Simulation summary

At the r2SCAN level, HfSn2 (No. 63) (-2.25% biaxial strain in (001), no Poisson relaxation) shows an electronic density of states near the Fermi level (within about 0.2 eV) of 0.312 states/eV per atom, a strain energy of 14.72 meV per atom and an average in-plane normal stress (+ tensile, − compressive) of -4.848 GPa. At the HSE06 level, Rb3I2ClF6 (No. 12) shows a computed electronic band gap of 3.82 eV. At the optB86b-vdW+U level, Rb2MnI4 (No. 139) (-1.5% (001) biaxial strain) shows a net spin moment of 0.00 μ_B/atom. According to PBEsol, Nb3MoCN2 (Imm2) has an electronic density of states near the Fermi level (within about 0.2 eV) of 0.383 states/eV per atom, a Voigt–Reuss–Hill shear modulus of 170.1 GPa, a Young's modulus E in the Hill approximation of 429.7 GPa, an isotropic Poisson ratio (VRH) of 0.263, an aggregate compressional wave velocity V_P of 7.899 km/s and a transverse elastic wave velocity in the polycrystal of 4.479 km/s. At the PBEsol level, MgCu2-type BaPd2 (remark: doubtful: two programs disagree under PBEsol) shows an e-ph coupling constant of 0.116. According to r2SCAN, TaPdS2 (No. 187) has an electronic density of states near the Fermi level (within about 0.2 eV) of 0.548 states/eV per atom, a ⟨v_F⟩ of 3.494 10⁵ m/s, a direction-averaged ω_p of 3.365 eV, an in-plane Drude plasma frequency of 3.432 eV, a c-axis Drude plasma frequency of 3.227 eV and a bulk resistivity × MFP, directional mean of 17.49 10⁻¹⁶ Ω m². According to PBEsol, ordered Sr0.5Ca0.5RuSi0.75Ge0.25 (No. 107) has a mean atomic volume of 21.0 Å3/atom. According to HISS, Sb2OSe2 (No. 12) has a computed electronic band gap of 1.63 eV. At the r2SCAN level, BaCa (P-3m1) (remark: doubtful) shows a ⟨v_F⟩ of 2.636 10⁵ m/s. According to DSH, LiKAl2S4 (I-4) has a computed direct band gap of 5.697 eV. At the r2SCAN level, InBAl2Sb4 (No. 82) shows a hole conductivity effective mass (directional harmonic mean) of 0.149 m0. According to r2SCAN, Ba3MgO (No. 221) has a bulk resistivity at room temperature of 62.9 μΩ-cm.